compound; symmetry; case; theory; remark; substitution energy [eV]
TiRh3; Pm-3m; Pd substituting for Rh, 1 in 24; HSE; -; 0.1
Sn₃Ge₃Se₅Te; P3m1, #156; Bi-for-Sn substitution (Bi_{Sn}) (site 2 of 3), 1 in 9; GGA-PBEsol; -; 0.6
Pd₂InO₄; C2/c, #15; Zn-for-In substitution (Zn_{In}), 1 in 4; GGA-PBEsol; -; 1.9
Y₅Ir₃; P6₃/mcm, #193; Ta-for-Y substitution (Ta_{Y}) (14-fold site), 1 in 20; MACE-MPA-0 (machine-learned potential); -; 0.8
Ca₅Ga₂N₄; P2₁/c, #14; Sc-for-Ca substitution (Sc_{Ca}) (site 3 of 3), 1 in 20; GGA-PBEsol; doubtful; -1.5
cesium tetrafluoroantimonate(III) (CsSbF₄); C2, #5; Br-for-F substitution (Br_{F}) (1-fold site), 1 in 16; optB88-vdW; doubtful: it includes the strain energy of another functional's geometry; 2.3
LaScCu₄; Cmmm, #65; Ni-for-Cu substitution (Ni_{Cu}), 1 in 16; r²SCAN; -; -0.2
MgPtAl5; P4/mmm; Ga substituting for Al (11-fold site), 1 in 20; r2SCAN+SOC; -; 0.2
Pt₂Ni₃CuAl₆; Cm, #8; Au-for-Pt substitution (Au_{Pt}) (next to 8 Al, 1 Cu, 4 Ni and 1 Pt), 1 in 6; GGA-PBEsol; -; 1.5
Al₂C; P6₃/mmc, #194; Pb-for-Al substitution (Pb_{Al}), 1 in 36; vdW-DF3-opt2; doubtful: it includes the strain energy of another functional's geometry; 3.1
ScInF₄; P1̄, #2; Ti-for-Sc substitution (Ti_{Sc}), 1 in 6; GAM; doubtful: it includes the strain energy of another functional's geometry; 2.5
Cu₃AsSe₄; P4̄3m, #215; P-for-Se substitution (P_{Se}), 1 in 16; MACE-MPA-0 (machine-learned potential); -; 0.4
PtPdNi3; C2/m; Au substituting for Pd, 1 in 6; GGA-PBEsol; -; 0.2
RuPt; C2/m, #12; Zn-for-Pt substitution (Zn_{Pt}), 1 in 18; HSE; -; -1.0
In₅AlP₂As₄; P3m1, #156; C-for-P substitution (C_{P}) (next to 3 Al and 1 In), 1 in 8; r2SCAN+D3(BJ); -; 3.6
MoSi2-type Ti₂Pd; -; W-for-Pd substitution (W_{Pd}), 1 in 9; r²SCAN; doubtful; 1.6